CsPaBr4 (C2/m); r²SCAN+rVV10; magnetisation μ_0M 0.10 T
VZrO4 (I41md); r²SCAN+U; magnetisation μ_0M 0.17 T